Pt (platinum) (Fm-3m), isolated 0.68 nm thick (111) slab, d = 3 ML, current parallel to [10-1], T = 300 K | r2SCAN on rescaled PBEsol geometries (remark: not checked against measurements) | ballistic conductance per width (Fermi level shifted by -0.2 eV) 17.9 G₀/nm | ballistic conductance per width (Fermi level shifted by -0.1 eV) 18.0 G₀/nm | ballistic conductance per width (Fermi level shifted by +0.1 eV) 14.7 G₀/nm | ballistic conductance per width (Fermi level shifted by +0.2 eV) 14.7 G₀/nm
non-crystalline SiO2 layer over a non-crystalline InGaZnO4 underlayer, model's 3 O atoms bonded to two Ga and two In in the amorphous InGaZnO4 in a stack | PBEsol on HSE06 geometries (remark: atoms' shifts narrowly missed their lab check; one small model of the interface) | mean initial-state O 1s binding-energy shift (relative to the mean line inside the amorphous InGaZnO4) 0.04 eV | lowest initial-state O 1s binding-energy shift (relative to the mean line inside the amorphous InGaZnO4) -0.07 eV | highest initial-state O 1s binding-energy shift (relative to the mean line inside the amorphous InGaZnO4) 0.11 eV
single V atom on freestanding single-vacancy (SV) graphene, one C atom removed | RPBE on r2SCAN+rVV10 geometries (remark: not checked against measurements; leaving the opening costs more) | barrier to pass through the sheet from where it lands 3.14 eV
Ruddlesden-Popper-type Sr3Ti2O7, I4/mmm space group, no applied stress, a ≤ b in the frame of the ideal RP cell | r2SCAN+rVV10 (remark: not checked against measurements; from finite fields, so perhaps 2-3% low) | optical permittivity along a 4.96 | optical permittivity along b 4.96 | optical permittivity along c 4.79
Si (P63/mmc), I3 (T2) stacking fault on (0001) | HSE06 on r2SCAN geometries (remark: not checked against measurements) | fault energy -79.0 mJ/m²
gas-phase DEA channel Ag(PH3) + e⁻ → Ag⁻ + PH3 | PBE0-D3(BJ)//ωB97X-D3(BJ) (remark: not checked against measurements) | thermochemical threshold energy at 0 K -0.90 eV
CHCCH(ads) → CHCC(ads) + H(ads) on CoSi2(110) with mixed Co/Si termination | harmonic transition-state theory on RPBE//rev-vdW-DF2 | log10 of the forward rate constant in s⁻¹ (200 °C) 4.2 | log10 of the forward rate constant in s⁻¹ (300 °C) 5.8 | log10 of the forward rate constant in s⁻¹ (400 °C) 7.0 | log10 of the backward rate constant in s⁻¹ (300 °C, per site at unit coverages) 7.5
a free-standing (001) film of 6 cation layers cut from tetragonal (P42/nmc) ZrO2, indexed on a 3.6 × 3.6 × 5.2 Å cell, at +3% biaxial strain, bare, held to its symmetry | LDA on r2SCAN+rVV10 geometries (remark: not checked against measurements) | energy of the equally strained crystal that it was cut from relative to the bulk monoclinic (P21/c) phase without strain 224.1 meV per cation
GaN (gallium(III) nitride), Fe interstitial (Fe_i), charge +2, spin 2, about Cs symmetry, nucleus: N with 1 Fe at 1.93 Å and 4 Ga at 1.99 to 2.20 Å, 1.93 Å from the atom with the most spin | HSE | net p spin on the atom (in its PAW sphere) 0.111 electrons
gas-phase electron-impact dissociative ionization e + Re(O)H → ReO⁺ + H + 2e | CCSD(T)//ωB97X-D3(BJ) (remark: not checked against measurements; some of this molecule's thresholds have a large triples correction; a ground state's spin is unsure) | thermochemical threshold energy at 0 K 11.69 eV
o-hafnia (Pca2_1), Si at the Hf position neighboring Si at the Hf position (Si_Hf–Si_Hf), charge 0, C1 symmetry, atom: the defect's Si with the shorter distance to its nearest O, with 5 O as neighbours | r²SCAN | on-site force constant (stiffest axis, with all other atoms held) 32.3 eV/Å² | on-site force constant (middle axis, with all other atoms held) 26.2 eV/Å² | on-site force constant (softest axis, with all other atoms held) 16.1 eV/Å²
MeSH adsorbed on α-quartz SiO2(0001) with 9.7 geminal silanols per nm², molecular adsorption, coverage 0.70 nm⁻² | ωB97M-V//r2SCAN+rVV10 (remark: the same calculation in r2SCAN+rVV10 missed its lab check) | adsorption energy (negative if bound) -0.31 eV
AlN (aluminum nitride), H interstitial (H_i), defects of charge -1 at 1 × 10²⁰ cm⁻³, no scattering by free electrons or holes | r2SCAN + T-matrix and Boltzmann transport (remark: this method missed its lab check on dopants that give free carriers; the defect's scattering is probably a little low) | mean phonon-defect scattering rate (2 THz) 0.15 ns⁻¹ | mean phonon-defect scattering rate (3 THz) 0.73 ns⁻¹ | mean phonon-defect scattering rate (4 THz) 2.1 ns⁻¹ | mean phonon-defect scattering rate (6 THz) 9.0 ns⁻¹ | mean phonon-defect scattering rate (8 THz) 42 ns⁻¹ | mean phonon-defect scattering rate (12 THz) 35 ns⁻¹
interstitial Mo in amorphous Al2O3, q = +3, mean over supercells | r²SCAN (remark: not checked against measurements; a learned potential made the glass; a lower path may be missing) | barrier to migrate 10 Å from its lowest site 4.84 eV
gaseous RuH2(PF3)3⁺, rearranged, cation of: dihydridotris(trifluorophosphine)ruthenium | ωB97M-V//ωB97X-D3(BJ) | ground-state spin multiplicity 2
unsupported ultrathin film of alpha-phase Ga2O3 (corundum, R-3c) consisting of 8 cation layers parallel to (01-12), indexed with a = 5.0 Å, b = 5.0 Å, c = 13.4 Å, coverage of 1 H2O per 27 Å² on each surface | r2SCAN on r2SCAN+rVV10 geometries (remark: not checked against measurements; sensitive to the arrangement of H) | magnitude of the difference between its faces' vacuum levels 0.00 eV
gas-phase dissociative electron attachment e⁻ + AlH(SMe) → Al(SMe)⁻ + H | ωB97M-V//ωB97X-D3(BJ) (remark: not checked against measurements) | thermochemical threshold energy at 0 K 1.44 eV
C2H6(ads) on PtSi(011) (b < a < c setting) with outermost Si layer | r2SCAN+rVV10//rev-vdW-DF2 (remark: the same calculation in rev-vdW-DF2 missed its lab check on binding energies) | harmonic free energy of adsorption at 10 Pa (200 °C) 0.68 eV | harmonic free energy of adsorption at 10 Pa (300 °C) 0.87 eV | harmonic free energy of adsorption at 10 Pa (400 °C) 1.05 eV
clean Ru(0001) surface, full inhibitor layer of phenol (bound by phenol → C6H5O* + ½ H2), inhibitor coverage 2.5 nm⁻² (molecules), 1.57 nm² cell | rev-vdW-DF2//r2SCAN+rVV10 (remark: r2SCAN+rVV10 missed its lab check on layers' densities and losses) | mean reaction energy per molecule -2.45 eV | reaction energy of putting back the most weakly held molecule -1.87 eV
InGaZnO4 (R3m) with Si on 25% of the Ga sites (3.1×10²¹ cm⁻³), crystal with Ga and Zn in separate layers, periodic array of neutral dopants, at the undoped r2SCAN lattice, no spin-orbit coupling | HSE06 on r2SCAN geometries (remark: not checked against measurements; the Fermi level is uncertain) | Fermi level above the conduction band edge 2.002 eV
TiSi2 (titanium disilicide) (Fddd), Mn at the Si position (Mn_Si), a < b < c axis setting | RPBE (remark: not checked against measurements) | formation energy relative to that of Mn's most stable site (extreme Ti-rich limit, where a native defect costs no energy) 0.00 eV | formation energy relative to that of Mn's most stable site (extreme Si-rich limit, where a native defect costs no energy) 4.45 eV | formation energy relative to that of Mn's most stable site (chemical potentials midway between their two extremes) 1.92 eV
SiHCH3(ads) → SiCH3(ads) + H(ads) on CoSi(100) with mixed Co/Si termination | r2SCAN+rVV10//rev-vdW-DF2 (remark: not checked against measurements; the slab's lower magnetic state isn't used) | reaction energy (each species adsorbed separately) 0.37 eV
unsupported (010) nanosheet comprising 2 cationic layers of orthorhombic Pca21-Hf0.5Zr0.5O2, polarization along c, alternating Hf and Zr planes, 2 O per 27 Å² cell on each surface replaced by 2 F each | r2SCAN on r2SCAN+rVV10 geometries (remark: not checked against measurements) | energy of the crystal that it was cut from relative to the bulk monoclinic (P21/c) phase 54.6 meV per cation
amorphous In-Ga-Zn-O (In:Ga:Zn = 1:1:4), O vacancy (charge +1; the missing O was bonded to 4 Zn; nearest metals Zn at 1.8 Å, Zn at 1.9 Å, Zn at 2.0 Å, Zn at 3.0 Å and Zn at 3.3 Å) | HSE (remark: not checked against measurements; a learned potential made the glass; it may ionize in a larger cell) | energy relative to the mean of the two neighbouring charge states (positive if this form is never stable) 0.21 eV